Simulation summary

Task: estimate the hybrid DFT (HSE06) result for CuMg2AlTe4 [I-4].
Answer: computed least direct gap 2.57 eV

Q: What does r2SCAN+rVV10 give for YAg3Pd3O8 [R-3m]?
A: The largest atomic moment is 0.22 μB, the magnetisation is 0.00 T, the size of the spin polarisation at Fermi level is 0.00 % and the lead of parallel spins over the best other order is -11 meV per magnetic atom.

Task: estimate the r2SCAN+rVV10 result for SiO(SO3) [Pna21].
Answer: volume 13.7 Å³ per atom

Q: What does r2SCAN+rVV10 give for Ge4Te3Se [P2/c]?
A: The volume is 25.9 Å³ per atom.

Q: What does DFT (r2SCAN) give for the (11-1) surface of Cr3MnB8 [Pm]?
A: The surface energy is 2.60 J/m².

Task: estimate the Boltzmann equation in r2SCAN result for GaAlP2 [P-4m2] (temperature: 300, grain: 20).
Answer: mean lattice thermal conductivity at 300 K by the Boltzmann equation in r2SCAN 52.27 W/(m K), lattice thermal conductivity in its worst direction at 300 K by the Boltzmann equation in r2SCAN 42.55 W/(m K), ratio of the best direction's lattice thermal conductivity to the worst's at 300 K by the Boltzmann equation in r2SCAN 1.34, mean width of the phonons, as a share of their frequency, at 300 K by the Boltzmann equation in r2SCAN 0.44 %, share of the lattice thermal conductivity that is tunnelling between modes at 300 K by the Boltzmann equation in r2SCAN 0.12 % and mean lattice thermal conductivity in r2SCAN at 300 K in grains of 20 nm 7.5 W/(m K)

Task: estimate the DFT (r2SCAN) result for the (121) surface of Zn2GeSiAs4 [I-4].
Answer: surface energy 0.81 J/m²

Q: What does DFT (r2SCAN) give for the (10-12) surface of Mn3Ni2Rh [P-3m1]?
A: The work function is 4.40 eV.

Task: estimate the DD-r2SCANH result for boron phosphide (BP) [P63mc].
Answer: excess of the least direct gap over the band gap by DD-r2SCANH 1.84 eV

Task: estimate the DFT (r2SCAN) result for the (101) facet of cesium aluminate (CsAlO2) [I4/mmm].
Answer: surface energy 0.81 J/m²

Task: estimate the DFT (r2SCAN) result for YHS [P-6m2].
Answer: density 4.45 g/cm³, energy above competing phases -82 meV/atom and cohesive energy 4.91 eV/atom

Task: estimate the r2SCAN+rVV10 result for K3InSb2 [Ibam].
Answer: volume 38.9 Å³ per atom

Task: estimate the r2SCAN+D4 result for Nb2CSe2 [P-3m1].
Answer: net moment 0.00 μB per atom

Task: estimate the strained cells' levels (r2SCAN, without spin-orbit coupling) result for As2Te2Se [R-3m] (temperature: 600, bands: hse06, carriers: electrons, doping: 19).
Answer: electrons' deformation potential 4.5 eV

Q: What does Boltzmann equation in r2SCAN give for BeCdSn2P4 [I-4]?
A: The share of the lattice thermal conductivity that is tunnelling between modes at 300 K by the Boltzmann equation in r2SCAN is 0.28 %, the ratio of the best direction's lattice thermal conductivity to the worst's at 300 K by the Boltzmann equation in r2SCAN is 1.08, the lattice thermal conductivity in its worst direction at 300 K by the Boltzmann equation in r2SCAN is 17.21 W/(m K), the mean width of the phonons, as a share of their frequency, at 300 K by the Boltzmann equation in r2SCAN is 0.54 % and the mean lattice thermal conductivity in r2SCAN at 300 K is 18.1 W/(m K).

Q: What does Boltzmann equation in PET-MAD, on a structure that the potential relaxed and DFT didn't give for MgZnS2 [I-42d] (temperature: 300)?
A: The share of the lattice thermal conductivity that is tunnelling between modes at 300 K by the Boltzmann equation in a learned potential is 1.11 %, the share of the heat-carrying phonons' scattering that is by four-phonon collisions at 300 K by the Boltzmann equation in a learned potential is 8.4 %, the free path beyond which half of the heat is carried at 300 K by the Boltzmann equation in a learned potential is 186.2 nm, the lattice thermal conductivity along a at 300 K by the Boltzmann equation in a learned potential is 16.90 W/(m K), the lattice thermal conductivity along b at 300 K by the Boltzmann equation in a learned potential is 16.90 W/(m K) and the lattice thermal conductivity along c at 300 K by the Boltzmann equation in a learned potential is 16.79 W/(m K).